crystal  system  theory  remark  ¹⁷⁷Hf Fermi contact hyperfine interaction [MHz]  ¹⁷⁷Hf dipolar HFC A_dip (A∥ = A_iso + 2A_dip) [MHz]
monoclinic HfO2  complex formed by a Nb-on-Hf substitution and a S-on-O substitution, charge 0, spin 1/2, on the O site with 3 Hf at a mean 2.08 Å, about C1 symmetry, nucleus: Hf with 7 O at 2.04 to 2.25 Å, 3.35 Å from the atom with the most spin  DD-PBE0 on HSE06 geometries  hardly checked against measurements for such a metal; the isotropic part lacks core polarization  15.9  -0.36